{"compound": "orthorhombic Al5CdFe", "space_group": "Ama2, No. 40", "method": "WC", "remark": "doubtful: it includes the strain energy of another functional's geometry", "energy relative to the composition-weighted average of FeAl6 and FeCd6 in their Cmcm forms [meV per atom]": 21.70}